DFT results

- Pb<sub>3</sub>MgS<sub>4</sub> in Pm-3m, #221: LAK (remark: doubtful: the cell and its end members may not have kept one structure) energy of mixing from PbS and MgS in the Fm-3m structure 156.2 meV/atom